Simulation summary

At the WC level, AlNi₄Sc₂Si₃ (P4̄m2) (+3.38% shear strain between [110] and [001]) shows a density of states within about 0.2 eV of the Fermi energy of 0.576 states/eV per atom.
According to GGA-PBEsol, AuCuNiSn₂ (P3m1) has a density ρ of 10.65 g/cc, a mean nearest-neighbour (NN) spacing of 2.563 Å, a cell length a of 4.371 Å, a c of 5.247 Å and an average Ni-site bond length (11 nearest neighbors) of 2.721 Å.
At the optB86b-vdW level, C₄Nb₄Ti (I4/m) shows a density of states within about 0.2 eV of the Fermi energy of 0.479 states/eV per atom.
At the SevenNet-l3i5 (machine-learned potential) level, CGe₂Y₄ (I4/mmm) shows a V/N of 24 Å3/atom.
According to r²SCAN, NRu₂ (I4₁/amd) has a density ρ of 10.63 g/cc, a mean nearest-neighbour (NN) spacing of 2.029 Å, a cell length a of 4.047 Å, a c of 8.249 Å and an average Ru-site bond length (3 nearest neighbors) of 2.090 Å.
At the MACE-MPA-0 (machine-learned potential) level, B₆CrMn₂ (P6/mmm) shows a V/N of 7 Å3/atom.
At the HSE06+D3 level, CH₆F₆N₃P (R3̄m) shows a calculated band gap of 7.2 eV.
At the PET-OMat-S (machine-learned potential) level, CuOsSc₂ (P4/mmm) shows a bulk modulus B_0 of 109 GPa.
At the r²SCAN level, BRu (P6̄m2) (+1.6% uniaxial strain along [11-20], other dimensions held) shows a mean nearest-neighbour (NN) spacing of 2.184 Å, a d_min(B–first shell) of 2.184 Å and a longest B bond length in the first coordination shell of 2.193 Å.
According to AM05, ordered Sc₃Sn₀.₅Ge₀.₅Te₂ (C2/m) (remark: doubtful: it includes the strain energy of another functional's geometry) has a heat of formation of -1.0 eV atom⁻¹.
According to r²SCAN, MnPb₄Se₂Te₃ (I4mm) (remark: not the ground state) has a calculated band gap of 0.7 eV.
At the GGA-PBEsol level, Co₅Fe₃Pd₂ (P3m1) shows a V/N of 12 Å3/atom.
At the SevenNet-l3i5 (machine-learned potential) level, CoNiY₂ (P4/mmm) shows a V/N of 19 Å3/atom.
At the HSE06+BSE level, alpha-CF₄ (C2/c) (at 6 GPa) shows a binding energy of the first direct exciton of 3.393 eV, a lowest optically allowed excitonic transition energy of 10.30 eV and a 589 nm refractive index with excitonic contributions included of 1.416.
At the MACE-MPA-0 (machine-learned potential) level, Al₈CoCuNi₄ (P2/m) shows a heat of formation of -0.5 eV atom⁻¹.
According to SG4, HgTe₃Zn₂ (Imm2) has a lowest q = 0 optical phonon frequency ν_opt (minus sign if imaginary) of 29.43 cm^-1.